First-principles data

Ba(NH$_{2}$)$_{2}$ (I4mm) was studied in G0W0 from r2SCAN, where its computed difference between the direct and fundamental G0W0 band gaps without excitonic effects equals 0.70 eV.
Within r2SCAN+U, KCoF$_{4}$ (Pnma) is found to have a magnetic moment per atom of 0.00 μ_B/atom.
Within HSE06, Cs$_{2}$Pd$_{3}$Se$_{4}$ (Fmmm) is found to have a computed VBM–CBM gap of 1.84 eV.
MgPt (P4/mmm) (spin-paired calculation) was studied in r²SCAN, where its compression modulus equals 138 GPa.